bare Mo(110), surface Mo atom (bonded to 10 Mo, and to S of the adsorbate; level with the adsorbate-free surface's top heavy atom; one of 3 alike) beside reacted COS (split into CO (on Mo) and S (on Mo)), coverage 0.89 per nm² by RPBE ΔSCF on r2SCAN+rVV10 geometries (remark: its lab check passed, but had no case like this; other products may be lower) -> Mo 3d5/2 binding energy (referenced to the Fermi level, calibrated to one measured line) 227.80 eV, ΔEB(Mo 3d5/2) relative to the substrate line -0.10 eV